With r²SCAN+rVV10, we obtain for the etch step (*CH2)2(*O)SiF + HF(g) → (*CH2)(*O)SiF2 + *CH3 (HF breaking the Si-C back bond; CH2 in place of two of the site's O neighbours) on hydroxylated α-cristobalite SiO2(101) with 4.9 single silanols per nm² (1.63 nm² cell) a Si-F separation at the saddle point (bond formed in the reaction) of 1.92 Å, a C-H separation at the saddle point (bond formed in the reaction) of 1.38 Å, a F-H separation at the saddle point (bond broken in the reaction) of 1.15 Å, a Si-C separation at the saddle point (bond broken in the reaction) of 2.09 Å and an ω_imag at the TS, lower bound on its absolute value of 857 cm⁻¹.